Simulation summary

Compound & Space group & Theory & Result \\
\hline
Cs3Y2PaS6 & C2/m & r2SCAN+rVV10 & mean Bader charge (Cs) 0.74 e; mean Bader charge (Y) 1.97 e; mean Bader charge (Pa) 2.16 e; mean Bader charge (S) -1.39 e \\
SrYMg2 & P4/mmm & r2SCAN & wavelength (dip in reflectance) 510 nm; reflectance (dip in reflectance) 43 % \\